| Formula | Case | Method | Remark | log10 of the Ru(0001)/SiOCH uptake rate ratio at 250 °C | log10 of the Ru(0001)/SiOCH uptake rate ratio at 350 °C |
|---|---|---|---|---|---|
| bare Ru(0001) vs. methylated amorphous SiO<sub>2</sub> standing in for SiOCH, σ(Si-CH<sub>3</sub>) = 2.8 nm⁻², σ(OH) = 1.4 nm⁻² | initial uptake of bis(ethylcyclopentadienyl)ruthenium after the inhibitor trimethoxy(propyl)silane (100 Pa; a layer with a one-molecule gap in each cell wherever it stays), precursor supplied at 10 Pa | transition-state theory on optB88-vdW//r2SCAN+rVV10 (no better than guessing on published processes) | r2SCAN+rVV10 missed its lab check on sticking probabilities; first steps on ideal surfaces, not a film's selectivity; one patch of a glass that a learned potential made; the slab may have a lower form; this approach missed its lab check on selectivity; uptake on SiOCH may be too high | 14.7 | 12.4 |